an O vacancy near the interface of amorphous Al2O3 on bixbyite In2O3(001), 7.3 Å into the bixbyite In2O3 from interface 1, at a site bonded to 4 In by hybrid DFT (HSE06) (remark: one site in one model; shallow levels aren't counted) => stable charge across the gap of bixbyite In2O3 2 e